Calculated properties

DFT-r2SCAN run on vasilite (Pd16S7), r2SCAN structure finished: product ρλ of resistivity and mean free path (constant mean free path) = 27.1 ×10⁻¹⁶ Ω m²
DFT-HSE06 run on LaOs2B2 (space group Fddd, #70), r2SCAN structure, axes a < b < c finished: product ρλ of resistivity and mean free path (constant mean free path, along a) = 57.9 ×10⁻¹⁶ Ω m², product ρλ of resistivity and mean free path (constant mean free path, along b) = 20.3 ×10⁻¹⁶ Ω m², product ρλ of resistivity and mean free path (constant mean free path, along c) = 25.1 ×10⁻¹⁶ Ω m², product ρλ of resistivity and mean free path (constant mean free path, from the conductivity's mean over directions) = 28.2 ×10⁻¹⁶ Ω m²
RPBE run on CrB-type ZrAl (space group Cmcm, #63) (remark: not checked against measurements) finished: product ρλ of resistivity and mean free path (constant mean free path, along a) = 7.37 ×10⁻¹⁶ Ω m², product ρλ of resistivity and mean free path (constant mean free path, along b) = 22.5 ×10⁻¹⁶ Ω m², product ρλ of resistivity and mean free path (constant mean free path, along c) = 20.9 ×10⁻¹⁶ Ω m², product ρλ of resistivity and mean free path (constant mean free path, averaged over directions) = 13.2 ×10⁻¹⁶ Ω m²
DFT-PBEsol run on Y3NiAl3Ge2 (space group P-62m), r2SCAN structure finished: product ρλ of resistivity and mean free path (constant mean free path, along a) = 19.0 ×10⁻¹⁶ Ω m², product ρλ of resistivity and mean free path (constant mean free path, along c) = 29.8 ×10⁻¹⁶ Ω m², product ρλ of resistivity and mean free path (constant mean free path, from the conductivity's mean over directions) = 21.6 ×10⁻¹⁶ Ω m²
DFT-PBEsol run on LiIrAl2 (space group Fm-3m, #225), r2SCAN structure finished: product ρλ of resistivity and mean free path (constant mean free path) = 8.45 ×10⁻¹⁶ Ω m²
DFT-PBEsol run on dizirconium silicide (space group I4/mcm, #140) (remark: not checked against measurements) finished: product ρλ of resistivity and mean free path (constant mean free path, along a) = 24.7 ×10⁻¹⁶ Ω m², product ρλ of resistivity and mean free path (constant mean free path, along c) = 11.7 ×10⁻¹⁶ Ω m², product ρλ of resistivity and mean free path (constant mean free path, averaged over directions) = 18.0 ×10⁻¹⁶ Ω m²
DFT-HSE06 run on Li4La3Ge4 (space group Immm), r2SCAN structure, axes a < b < c finished: product ρλ of resistivity and mean free path (constant mean free path, along a) = 23.4 ×10⁻¹⁶ Ω m², product ρλ of resistivity and mean free path (constant mean free path, along b) = 57.5 ×10⁻¹⁶ Ω m², product ρλ of resistivity and mean free path (constant mean free path, along c) = 40.8 ×10⁻¹⁶ Ω m², product ρλ of resistivity and mean free path (constant mean free path, from the conductivity's mean over directions) = 35.5 ×10⁻¹⁶ Ω m²
DFT-PBEsol run on Sr3Al2Si2 (space group Immm, #71), r2SCAN structure, axes a < b < c finished: product ρλ of resistivity and mean free path (constant mean free path, along a) = 22.4 ×10⁻¹⁶ Ω m², product ρλ of resistivity and mean free path (constant mean free path, along b) = 37.3 ×10⁻¹⁶ Ω m², product ρλ of resistivity and mean free path (constant mean free path, along c) = 290 ×10⁻¹⁶ Ω m², product ρλ of resistivity and mean free path (constant mean free path, from the conductivity's mean over directions) = 40.0 ×10⁻¹⁶ Ω m²
LAK run on Zr5Pb3Si (space group P6_3/mcm, #193), r2SCAN structure finished: product ρλ of resistivity and mean free path (constant mean free path, along a) = 29.5 ×10⁻¹⁶ Ω m², product ρλ of resistivity and mean free path (constant mean free path, along c) = 16.0 ×10⁻¹⁶ Ω m², product ρλ of resistivity and mean free path (constant mean free path, from the conductivity's mean over directions) = 23.1 ×10⁻¹⁶ Ω m²
RPBE run on MgAu2Ga (space group P6_3/mmc, #194) (remark: not checked against measurements) finished: product ρλ of resistivity and mean free path (constant mean free path, along a) = 11.7 ×10⁻¹⁶ Ω m², product ρλ of resistivity and mean free path (constant mean free path, along c) = 31.0 ×10⁻¹⁶ Ω m², product ρλ of resistivity and mean free path (constant mean free path, averaged over directions) = 14.7 ×10⁻¹⁶ Ω m²
DFT-r2SCAN run on potarite (PdHg) (space group P4/mmm), r2SCAN structure finished: product ρλ of resistivity and mean free path (constant mean free path, along a) = 14.9 ×10⁻¹⁶ Ω m², product ρλ of resistivity and mean free path (constant mean free path, along c) = 9.46 ×10⁻¹⁶ Ω m², product ρλ of resistivity and mean free path (constant mean free path, from the conductivity's mean over directions) = 12.5 ×10⁻¹⁶ Ω m²
LAK run on LuPd2Si2 (space group I4/mmm, #139) (remark: not checked against measurements) finished: product ρλ of resistivity and mean free path (constant mean free path, along a) = 14.5 ×10⁻¹⁶ Ω m², product ρλ of resistivity and mean free path (constant mean free path, along c) = 7.51 ×10⁻¹⁶ Ω m², product ρλ of resistivity and mean free path (constant mean free path, averaged over directions) = 11.1 ×10⁻¹⁶ Ω m²
LAK run on theta-tantalum nitride (space group P-6m2, #187), r2SCAN structure (remark: its Fermi surface is small, so slight doping could change this greatly) finished: product ρλ of resistivity and mean free path (constant mean free path, along a) = 241 ×10⁻¹⁶ Ω m², product ρλ of resistivity and mean free path (constant mean free path, along c) = 515 ×10⁻¹⁶ Ω m², product ρλ of resistivity and mean free path (constant mean free path, from the conductivity's mean over directions) = 293 ×10⁻¹⁶ Ω m²
DFT-r2SCAN run on A15 triniobium aluminide (space group Pm-3n, #223), r2SCAN structure (remark: the lattice has imaginary phonons at 295 K in one or more functionals) finished: product ρλ of resistivity and mean free path (constant mean free path) = 7.55 ×10⁻¹⁶ Ω m²
DFT-HSE06 run on Cr3Si-type Nb3Sb, r2SCAN structure finished: product ρλ of resistivity and mean free path (constant mean free path) = 33.2 ×10⁻¹⁶ Ω m²
DFT-PBEsol run on TaNiB (space group Cmcm, #63), r2SCAN structure, axes c < a < b finished: product ρλ of resistivity and mean free path (constant mean free path, along a) = 11.1 ×10⁻¹⁶ Ω m², product ρλ of resistivity and mean free path (constant mean free path, along b) = 40.1 ×10⁻¹⁶ Ω m², product ρλ of resistivity and mean free path (constant mean free path, along c) = 14.0 ×10⁻¹⁶ Ω m², product ρλ of resistivity and mean free path (constant mean free path, from the conductivity's mean over directions) = 16.1 ×10⁻¹⁶ Ω m²
DFT-r2SCAN run on TiNiAs (space group Pnma), r2SCAN structure, axes b < a < c finished: product ρλ of resistivity and mean free path (constant mean free path, along a) = 15.5 ×10⁻¹⁶ Ω m², product ρλ of resistivity and mean free path (constant mean free path, along b) = 28.6 ×10⁻¹⁶ Ω m², product ρλ of resistivity and mean free path (constant mean free path, along c) = 23.1 ×10⁻¹⁶ Ω m², product ρλ of resistivity and mean free path (constant mean free path, from the conductivity's mean over directions) = 21.0 ×10⁻¹⁶ Ω m²
DFT-PBEsol run on Ta2V3Si (space group P6_3/mmc, #194), r2SCAN structure finished: product ρλ of resistivity and mean free path (constant mean free path, along a) = 13.8 ×10⁻¹⁶ Ω m², product ρλ of resistivity and mean free path (constant mean free path, along c) = 9.11 ×10⁻¹⁶ Ω m², product ρλ of resistivity and mean free path (constant mean free path, from the conductivity's mean over directions) = 11.8 ×10⁻¹⁶ Ω m²
DFT-HSE06 run on LiRhIn2 (space group Fm-3m, #225), r2SCAN structure finished: product ρλ of resistivity and mean free path (constant mean free path) = 9.44 ×10⁻¹⁶ Ω m²
DFT-PBEsol run on rhodium monotelluride (space group P6_3/mmc, #194) (remark: not checked against measurements) finished: product ρλ of resistivity and mean free path (constant mean free path, along a) = 11.2 ×10⁻¹⁶ Ω m², product ρλ of resistivity and mean free path (constant mean free path, along c) = 7.77 ×10⁻¹⁶ Ω m², product ρλ of resistivity and mean free path (constant mean free path, averaged over directions) = 9.77 ×10⁻¹⁶ Ω m²
r2SCAN + spin-orbit coupling run on D019 Ni3Sn (remark: not checked against measurements) finished: product ρλ of resistivity and mean free path (constant mean free path, along a) = 19.7 ×10⁻¹⁶ Ω m², product ρλ of resistivity and mean free path (constant mean free path, along c) = 7.70 ×10⁻¹⁶ Ω m², product ρλ of resistivity and mean free path (constant mean free path, averaged over directions) = 13.0 ×10⁻¹⁶ Ω m²
DFT-r2SCAN run on CsCl-type MgAg, r2SCAN structure finished: product ρλ of resistivity and mean free path (constant mean free path) = 9.24 ×10⁻¹⁶ Ω m²
r2SCAN + spin-orbit coupling run on CaNi2Ge2 (space group I4/mmm, #139), r2SCAN structure finished: product ρλ of resistivity and mean free path (constant mean free path, along a) = 9.08 ×10⁻¹⁶ Ω m², product ρλ of resistivity and mean free path (constant mean free path, along c) = 11.8 ×10⁻¹⁶ Ω m², product ρλ of resistivity and mean free path (constant mean free path, from the conductivity's mean over directions) = 9.84 ×10⁻¹⁶ Ω m²
DFT-PBEsol run on SrZnSi (space group P6_3/mmc, #194), r2SCAN structure finished: product ρλ of resistivity and mean free path (constant mean free path, along a) = 39.8 ×10⁻¹⁶ Ω m², product ρλ of resistivity and mean free path (constant mean free path, along c) = 121 ×10⁻¹⁶ Ω m², product ρλ of resistivity and mean free path (constant mean free path, from the conductivity's mean over directions) = 51.3 ×10⁻¹⁶ Ω m²
DFT-HSE06 run on ZrCo2Si2 (space group I4/mmm) (remark: not checked against measurements; this method has a lower state, which isn't used) finished: product ρλ of resistivity and mean free path (constant mean free path, along a) = 18.2 ×10⁻¹⁶ Ω m², product ρλ of resistivity and mean free path (constant mean free path, along c) = 9.29 ×10⁻¹⁶ Ω m², product ρλ of resistivity and mean free path (constant mean free path, averaged over directions) = 13.8 ×10⁻¹⁶ Ω m²
r2SCAN + spin-orbit coupling run on ThCr2Si2-type BaRh2As2, r2SCAN structure finished: product ρλ of resistivity and mean free path (constant mean free path, along a) = 13.7 ×10⁻¹⁶ Ω m², product ρλ of resistivity and mean free path (constant mean free path, along c) = 17.6 ×10⁻¹⁶ Ω m², product ρλ of resistivity and mean free path (constant mean free path, from the conductivity's mean over directions) = 14.8 ×10⁻¹⁶ Ω m²
RPBE run on gamma-titanium aluminide (remark: not checked against measurements) finished: product ρλ of resistivity and mean free path (constant mean free path, along a) = 8.50 ×10⁻¹⁶ Ω m², product ρλ of resistivity and mean free path (constant mean free path, along c) = 10.6 ×10⁻¹⁶ Ω m², product ρλ of resistivity and mean free path (constant mean free path, averaged over directions) = 9.10 ×10⁻¹⁶ Ω m²
DFT-r2SCAN run on ScRu3C (space group Pm-3m, #221) (remark: not checked against measurements) finished: product ρλ of resistivity and mean free path (constant mean free path) = 13.0 ×10⁻¹⁶ Ω m²
DFT-PBEsol run on Mo2NiB2 (space group Immm), r2SCAN structure, axes a < b < c finished: product ρλ of resistivity and mean free path (constant mean free path, along a) = 18.3 ×10⁻¹⁶ Ω m², product ρλ of resistivity and mean free path (constant mean free path, along b) = 15.0 ×10⁻¹⁶ Ω m², product ρλ of resistivity and mean free path (constant mean free path, along c) = 17.3 ×10⁻¹⁶ Ω m², product ρλ of resistivity and mean free path (constant mean free path, from the conductivity's mean over directions) = 16.8 ×10⁻¹⁶ Ω m²
r2SCAN + spin-orbit coupling run on La2Rh2Cd (space group P4/mbm, #127), r2SCAN structure finished: product ρλ of resistivity and mean free path (constant mean free path, along a) = 28.8 ×10⁻¹⁶ Ω m², product ρλ of resistivity and mean free path (constant mean free path, along c) = 18.7 ×10⁻¹⁶ Ω m², product ρλ of resistivity and mean free path (constant mean free path, from the conductivity's mean over directions) = 24.4 ×10⁻¹⁶ Ω m²
LAK run on MoAl12 (space group Im-3), r2SCAN structure finished: product ρλ of resistivity and mean free path (constant mean free path) = 22.0 ×10⁻¹⁶ Ω m²
DFT-HSE06 run on Cu3Au-type PdCu3 (remark: not checked against measurements) finished: product ρλ of resistivity and mean free path (constant mean free path) = 8.77 ×10⁻¹⁶ Ω m²